Simulation summary

We ran PET-OMAD-S (machine-learned potential) on Hf7AlC2N2 in Pmm2 (+3% biaxial strain in the (001) plane, other dimensions held) and found that its energy relative to the unstrained structure is 36.01 meV atom⁻¹ and its ⟨σ∥⟩ (tension positive) is 11.94 GPa. When Mo5Co in C2/m is calculated with MACE-MPA-0 (machine-learned potential) (remark: without LO-TO splitting), the highest-frequency Γ mode without LO–TO splitting is 191 1/cm. When GdY2Ag3In3 in Amm2 (+0.5% (001) biaxial strain) is calculated with PBEsol, the lattice parameter along the a axis is 4.029 angstrom, the lattice parameter b is 13.33 angstrom, the c-axis lattice parameter is 7.622 angstrom, the density ρ is 8.140 g/cc, the avg. NN distance rNN is 2.917 angstrom and the shortest In–X distance (X in the first shell) is 2.810 angstrom. When Co2Ga3 in P-3m1 is calculated with vdW-DF-cx (remark: doubtful: it includes the strain energy of another functional's geometry), the E_form is -0.24 eV per atom.